First-principles data

With DFT (r2SCAN), we obtain for the (001) face of Cu4Mo5O17 (space group P-1, triclinic) (Cu-terminated, with O, half a plane of O and O beneath, from the bulk band edges) an E_vac − E_CBM of 4.92 eV.
Calculations on substitutional Sb on the Ge site (Sb_Ge) in Lu6Ge4O17 (space group P2/c, monoclinic) (at (x, y, z) = (0.28, 0.08, 0.23), Wyckoff 4g) with r2SCAN with HSE06 band edges (remark: further charges may be stable) yield an emission FWHM at 300 K for hole capture in charge state -1 of 0.79 eV.
With hybrid DFT (HSE06), we obtain for a defect pair of substitutional Y on the Hf site and substitutional La on the Zr site (Y_Hf–La_Zr) in ordered Hf0.5Zr0.5O2 (space group Pc, monoclinic) (compositionally ordered alloy) (remark: the host may rearrange around La_Zr–Y_Hf(+1); the host may rearrange around La_Zr(+1)) a binding energy E_b (La_Zr^+1 + Y_Hf^0 -> (La_Zr–Y_Hf)^+1, > 0 is attractive) of 0.84 eV.
With r2SCAN+rVV10 with HSE06 band edges, we obtain for a vacancy on the Se sublattice (V_Se) in 3R-tungsten diselenide (space group R3m, rhombohedral) (Wyckoff position 3a (0, 0, 0.25)) an E_ZPL (hole capture, initial charge -1) of 1.10 eV, a lattice relaxation energy for hole capture by the -1 charge state of 0.12 eV, an average vibrational quantum for hole capture by a center of charge -1 of 16 meV, a Huang–Rhys factor S (lower bound, hole capture, q = -1) of 7.2, a classical barrier for nonradiative hole capture in charge state -1 of 2.05 eV and a luminescence band maximum for radiative capture of a hole by the defect with charge -1 of 0.98 eV.
Calculations on interstitial H in Ag2GeTeS2 (space group Imm2) (in the growth that favours it most) with r2SCAN+rVV10 with HSE06 band edges yield a defect formation energy E^f for a mid-gap Fermi level of 1.21 eV.
Calculations on a neutral vacancy on the Mg sublattice (V_Mg) in C15 MgCu2 (Mg-rich regime) with DFT (r2SCAN) yield a formation energy before relaxation of 1.78 eV and a change in net magnetisation of 0.0 Bohr magnetons.
Calculations on a defect pair of a vacancy on the Zr sublattice and substitutional F on the O site (V_Zr–F_O) in monoclinic zirconia (space group P21/c, monoclinic) with DFT (r2SCAN) (remark: the host may rearrange around F_O–v_Zr(0); F_O–v_Zr can rearrange into a lower defect) yield a metastable (0/−1) thermodynamic transition level above the valence band edge of 1.05 eV.
Calculations on the (100) surface of Mo3B2 (space group P4/mbm) (ending in Mo over B) with DFT (r2SCAN) yield a Δz of surface Mo (positive away from the slab center) of -0.21 Å.
Calculations on a native O interstitial (O_i) in scheelite yttrium niobate with r2SCAN with HSE06 band edges yield a no-phonon line energy for electron trapping by the defect in charge state 0 of 2.78 eV and a relaxation energy E_rel (electron capture, initial charge 0) of 2.42 eV.
With r2SCAN+rVV10 with HSE06 band edges, we obtain for H in an interstitial position (H_i) in gallium selenide (GaSe) (space group C2/m, monoclinic) (Δμ at the growth limit of lowest defect ΔH_f) a defect formation energy E^f for a mid-gap Fermi level of 1.58 eV.
Calculations on the (110) face of YbCu4Cd (space group F-43m, cubic) (terminated by half a plane of Cu, with YbCu2Cd beneath) with DFT (r2SCAN) yield a Δz of surface Cu (positive away from the slab center) of -0.24 Å.
Calculations on substitutional F on the Te site (F_Te) in HgCd2Te2Se (space group Cmc21, orthorhombic) (Δμ at the growth limit of lowest defect ΔH_f) with r2SCAN+rVV10 with HSE06 band edges yield a defect formation energy at the valence band maximum (q = +1) of 0.68 eV and a defect formation energy at the valence band maximum (q = -1) of 2.27 eV.
Calculations on a vacancy on the Te sublattice (V_Te) in yttrium(III) telluride (Y2Te3) (space group R-3m, rhombohedral) (Wyckoff position 6c at (0, 0, 0.22), growth conditions giving the defect its lowest formation energy) with r2SCAN+rVV10 with HSE06 band edges (remark: further charges may be stable) yield a defect formation energy at the valence band maximum (q = +2) of 1.17 eV, a defect formation energy at the valence band maximum (q = +1) of 1.85 eV and a defect formation energy at the valence band maximum (q = 0) of 3.19 eV.
With r2SCAN+rVV10, we obtain for the (001) face of ordered MgSn0.5Si0.5As2 (space group I-4, tetragonal) (terminated by half a plane of As, with MgSi beneath, from the bulk band edges) an ionization energy of 5.62 eV.
Calculations on a defect pair of substitutional Zn on the Al site and substitutional Cl on the O site (Zn_Al–Cl_O) in sapphire (alumina) with PBE0 yield a (+2/+1) thermodynamic transition level above the valence band edge of 0.91 eV and a (+1/0) thermodynamic transition level above the valence band edge of 1.17 eV.
Calculations on a vacancy on the Mg sublattice (V_Mg) in antifluorite dimagnesium carbide (Δμ at the growth limit of lowest defect ΔH_f) with r2SCAN with HSE06 band edges yield a defect formation energy E^f for a mid-gap Fermi level of 1.66 eV.